DFT results

DFT (PBEsol) run on AlNbAs2Br2, sheet, +1.6% biaxial strain in its plane finished: ⟨d_NN⟩ = 2.530 Å, out-of-plane distance between the outermost atoms = 3.284 Å, shortest bond length from Br to its first coordination sphere = 2.629 Å, d_max from Br to its first coordination shell = 2.872 Å
PET-OMAD-S (machine-learned potential) run on C15 CaAl2 (Fd-3m) finished: longitudinal sound speed in the polycrystalline material = 6.429 km s⁻¹, transverse sound velocity v_t of the polycrystalline aggregate = 3.826 km s⁻¹, Debye temperature from elastic constants = 457.9 K
AM05 run on Mn2Co2N (P4/mmm), -2% biaxial strain in the (110) plane finished: net magnetization = 1.17 μB/atom
DFT (PBE) run on Ga₃SbS₄ (I4/mmm), (001) in-plane biaxial strain of -1.5% finished: elastic strain energy = 3.937 meV atom⁻¹, avg. in-plane stress (+ = tension) = -2.060 GPa
SevenNet-l3i5 (machine-learned potential) run on Ba2AgSb (Fm-3m) (remark: without LO-TO splitting) finished: highest-frequency Γ mode without LO–TO splitting = 73 cm^-1
PET-OMat-S (machine-learned potential) run on nickel boride NiB (Pm3̄m) finished: longitudinal sound speed in the polycrystalline material = 6.809 km s⁻¹, transverse sound velocity v_t of the polycrystalline aggregate = 2.500 km s⁻¹, Debye temperature from elastic constants = 423.6 K
DFT (PBEsol) run on lithium cobalt chloride Li₂CoCl₄ (Cmmm), [100] axis strained uniaxially by +1.6% finished: mean atomic volume = 18.4 Å³ per atom
PBE+rVV10L run on Mo2SSe3, sheet, -1% uniaxial strain in its plane, at right angles to a shortest lattice vector finished: calculated direct band gap = 1.562 eV